According to MACE-MPA-0 (machine-learned potential), Pt2CuAl in P2/m (+1% uniaxial strain along [001]) has an E_strain of 0.623 meV per atom and a σ (uniaxial, tension positive) of 1.382 GPa.

According to GGA-PBEsol, rhombohedral HfV3O6 in R-3 (-2.4% biaxial strain parallel to (0001), zero out-of-plane strain) (remark: doubtful: two programs disagree under PBEsol) has an E_strain of 15.92 meV per atom.

According to PET-MAD-S 1.6 (machine-learned potential), tetragonal Ni2AuCuIn8 in P422 (+0.75% [001]/[110] shear strain) has an E_strain of 0.046 meV per atom and a shear stress τ of 0.091 GPa.

According to SevenNet-l3i5 (machine-learned potential), trigonal Au7Ni2 in P-31m (uniaxially strained by -1% along [1-100]) has an E_strain of 0.417 meV per atom and a σ (uniaxial, tension positive) of -0.847 GPa.

According to SevenNet-0+D3(BJ) (machine-learned potential), trigonal HgAsSb in P3m1 (+2% biaxial strain parallel to (0001)) has an E_strain of 2.316 meV per atom and an average in-plane stress (σ_xx + σ_yy)/2 (tensile > 0) of 0.732 GPa.

According to rev-vdW-DF2, orthorhombic CuC2N3 in Cmcm (uniaxially strained by -2% along [001]) has an E_strain of 1.212 meV per atom and a σ (uniaxial, tension positive) of -1.243 GPa.

According to BEEF-vdW, orthorhombic TiTa2Ge6 in C222 (uniaxially strained by +1.6% along [001]) (remark: doubtful) has an E_strain of 3.836 meV per atom.

At the PET-OMat-S (machine-learned potential) level, Zn6Hg2S6TeSe in Imm2 (+0.8% biaxial strain in the (001) plane) shows an E_strain of 0.638 meV per atom and an average in-plane stress (σ_xx + σ_yy)/2 (tensile > 0) of 0.545 GPa.

At the GGA-PBEsol level, orthorhombic LaPS in Pnma (uniaxially strained by +1.5% along [100]) shows an E_strain of 1.993 meV per atom and a σ (uniaxial, tension positive) of 1.940 GPa.

At the SevenNet-l3i5 (machine-learned potential) level, rutile VO2 in P42/mnm (uniaxially strained by +2.4% along [110]) shows an E_strain of 5.576 meV per atom and a σ (uniaxial, tension positive) of 6.462 GPa.

At the r²SCAN level, hexagonal Sr3Sb2P in P-62m (+3.6% [1-100]/[11-20] shear strain) shows an E_strain of 2.719 meV per atom and a shear stress τ of 0.701 GPa.

According to SevenNet-l3i5+D3(BJ) (machine-learned potential), Zr2TiPtS8 in P2/m (+3.6% uniaxial strain along [010]) has an E_strain of 9.044 meV per atom and a σ (uniaxial, tension positive) of 4.086 GPa.

At the r²SCAN level, HfCoNiSi2 in Cccm (+2.4% biaxial strain in the (001) plane) (remark: doubtful) shows an E_strain of 18.21 meV per atom.

At the rSCAN level, orthorhombic C3Si in Pmma (+4.5% biaxial strain parallel to (001), zero out-of-plane strain) shows an E_strain of 60.44 meV per atom and an average in-plane stress (σ_xx + σ_yy)/2 (tensile > 0) of 25.89 GPa.

According to SevenNet-0 (machine-learned potential), rhombohedral GeSi7C2 in R3m (-0.5% biaxial strain parallel to (11-20)) has an E_strain of 0.495 meV per atom and an average in-plane stress (σ_xx + σ_yy)/2 (tensile > 0) of -0.977 GPa.

At the MACE-MPA-0 (machine-learned potential) level, orthorhombic Ba2AuN in Cmcm (+1% biaxial strain parallel to (001)) shows an E_strain of 1.180 meV per atom and an average in-plane stress (σ_xx + σ_yy)/2 (tensile > 0) of 0.652 GPa.